Simulation summary

Crystal  Space group  System  Functional  Remark  Result  measured
CuCrS2  R3m  +3% biaxial strain in the (0001) plane  HSE06  -  net magnetic moment 0.75 μB per atom  -
orthorhombic aluminum antimonide  Cmcm, no. 63  -  revPBE  -  density of states within about 0.2 eV of the Fermi level 0.416 states/eV per atom  -
monoclinic BiSbSeTe2  Cm, no. 8  -  PBE+D3  -  energy relative to the P21/m order 1.210 meV/atom  -
orthorhombic MgCoO2  Pmn21, no. 31  -  PBEsol  -  largest spin moment on one atom 2.350 μB  -
cubic lead fluoride  Fm-3m, no. 225  -  GW (G0W0@PBE)  -  calculated smallest direct gap 6.564 eV  band gap 5.0 eV (cubic)
tetragonal Mg5Cd2O7  I4/mmm, no. 139  +3% biaxial (001) strain at constant perpendicular cell length  PBE  -  hole mass (harmonic mean over directions) 0.751 m_e; energy relative to the unstrained cell 17.55 meV/atom; mean in-plane stress, positive in tension 8.062 GPa  -
monoclinic PdCu5  C2/m, no. 12  under biaxial strain of +1.6% in the (010) plane  PET-OMAD-S (machine-learned potential)  -  energy relative to the unstrained cell 4.574 meV/atom; mean in-plane stress, positive in tension 3.802 GPa  -
trigonal SnZn2S3  P3m1, no. 156  -  MACE-MPA-0 (machine-learned potential)  -  lowest optical phonon at the zone centre (negative if imaginary) 22.01 cm⁻¹  -
trigonal SnTeSeO8  P3m1, no. 156  same cell size and shape as SnMoTeO8  PBE  -  mean electron effective mass 0.33 electron masses  -
tetragonal Sr2ZrTiO6  I4/m, no. 87  under biaxial strain of -1.5% in the (110) plane  rigid-ion Morse (force field)  -  volume 12.9 Å³ per atom  -
trigonal Ag2PbSbI  P3m1, no. 156  same cell size and shape as Ag2PbAsI  rev-vdW-DF2  -  lowest optical phonon at the zone centre (negative if imaginary) 40.06 cm⁻¹  -
orthorhombic Fe3Co7  Amm2, no. 38  -  SevenNet-0 (machine-learned potential)  -  lowest optical phonon at the zone centre (negative if imaginary) 63.55 cm⁻¹  -
tetragonal Au3Na5O4  I4/mmm, no. 139  -  MACE-MPA-0 (machine-learned potential)  -  elastic constant C44 20.91 GPa; Poisson's ratio (Hill average) 0.257; longitudinal speed of sound in a polycrystal 3.818 km/s; transverse speed of sound in a polycrystal 2.184 km/s; elastic Debye temperature 283.3 K  -
trigonal Ga6PAs5  P3m1, no. 156  -  PW91  doubtful: it includes the strain energy of another functional's geometry  formation energy -0.35 eV per atom  -
Zn2NCl  P3m1  -  r²SCAN+D4  -  mean electron effective mass 0.11 electron masses  -
trigonal TaMoN2  P3m1, no. 156  -  LDA  -  density of states within about 0.2 eV of the Fermi level 0.329 states/eV per atom  -